regular Si-Si bond with added 2 F near the interface of SiO2 on Si(001) (model 2), 1.9 Å into the Si from interface 1 / DFT-HSE06 (remark: one site in one model; a metastable level; the defect moves or rebonds away from this site; this method missed its lab check) / thermodynamic charge-state transition energy (+2/+1) from the top of the silicon valence band 0.85 eV
an N dangling bond (backed by two Si) near the interface of Si2N2O on Si(001), 0.4 Å into the amorphous Si2N2O from interface 1 / DFT-HSE06 (remark: one site in one model; one charge is only metastable; the defect moves or rebonds away from this site; a nearby site is lower; a lower state of another sort isn't counted; this method missed its lab check) / thermodynamic charge-state transition energy (0/-1) from the top of the silicon valence band 1.60 eV
interstitial H near the interface of HfO2/SiO2 on Si(110), 2.3 Å into the amorphous HfO2 from interface 3, the second interface of SiO2 with HfO2, bonded to 1 O at charge +1, bonded to 3 Hf at charge -1 / TASK (remark: one site in one model; one charge is only metastable; its depth differs with its charge; the same calculation in HSE06 missed its lab check) / thermodynamic charge-state transition energy (+1/0) from the top of the silicon valence band 2.73 eV
silicon vacancy close to the Si(001)/Si4O5N2 interface, 5.0 Å into the Si from interface 2, at a site bonded to 4 Si / DFT-r2SCAN (remark: one site in one model; one charge is only metastable; the defect moves or rebonds away from this site; the carrier is trapped on other atoms nearby; the same calculation in HSE06 missed its lab check) / thermodynamic charge-state transition energy (-1/-2) from the top of the silicon valence band 1.23 eV
an N dangling bond (backed by two Si) near the interface of Si3N4 on Si(001), 4.4 Å into the amorphous Si3N4 from interface 1 / TASK (remark: one site in one model; one charge is only metastable; the glass itself may hold the carrier; the same calculation in HSE06 missed its lab check) / thermodynamic charge-state transition energy (0/-1) from the top of the silicon valence band -0.54 eV
an O vacancy near the interface of Al2O3 on Si(001), 5.4 Å into the amorphous Al2O3 from interface 1, the upper (001) face of Si against Al2O3, at a site bonded to 4 Al / DFT-HSE06 (remark: one site in one model; one charge is only metastable; not converged with the cell's size; a lower structure may be missing; this method missed its lab check) / thermodynamic charge-state transition energy (+2/+1) from the top of the silicon valence band 2.16 eV / distance of the (+2/+1) trap level below EC of Si -1.04 eV / E(+2/+1) − EV, with EV of amorphous Al2O3 4.78 eV / CTL (+2/+1) depth below the a-Al2O3 CBM 0.65 eV / thermodynamic charge-state transition energy (+2/0) from the top of the silicon valence band 1.61 eV / distance of the (+2/0) trap level below EC of Si -0.48 eV
interstitial H near the interface of Hf0.5Zr0.5O2/SiO2 on Si(001), 0.3 Å into the amorphous SiO2 from interface 4, the lower (001) face of Si against SiO2, bonded to 1 O at charge +1, bonded to 1 Si at charge -1 / HISS (remark: one site in one model; one charge is only metastable; its depth differs with its charge; the same calculation in HSE06 missed its lab check) / thermodynamic charge-state transition energy (0/-1) from the top of the silicon valence band -0.19 eV
near-interfacial oxygen vacancy in the HfO2/Si(001) system, 2.7 Å into the amorphous HfO2 from interface 1, the upper (001) face of Si against HfO2, at a site bonded to 3 Hf / TASK (remark: one site in one model; one charge is only metastable; a nearby site is lower; a lower state of another sort isn't counted; not converged with the cell's size; a lower structure may be missing; the same calculation in HSE06 missed its lab check) / thermodynamic charge-state transition energy (+2/+1) from the top of the silicon valence band 1.59 eV / thermodynamic charge-state transition energy (+2/0) from the top of the silicon valence band 1.44 eV